Crystal & Space group & Theory & Result \\
\hline
tetragonal Ga$_{3}$Ir$_{4}$Sr$_{2}$Ge & P-4m2, no. 115 & r2SCAN & germanium 4s occupation number per atom 1.4; germanium 4s band centre (filled states only, Fermi level at zero) -9.20 eV; germanium 4p occupation number per atom 2.7; germanium 4p band centre (filled states only, Fermi level at zero) -3.97 eV \\
ilmenite-type lithium metaarsenate & - & HSE06 & theoretical minimum direct energy gap 6.06 eV; theoretical fundamental gap including spin–orbit effects 5.85 eV \\
tetragonal molybdenum phosphide & I4$_{1}$md, no. 109 & r2SCAN & average net Bader charge per Mo atom 0.82 e; average net Bader charge per P atom -0.82 e \\
trigonal Ti$_{10}$Sb$_{7}$ & P-31m, no. 162 & r2SCAN & theoretical band gap 0.00 eV \\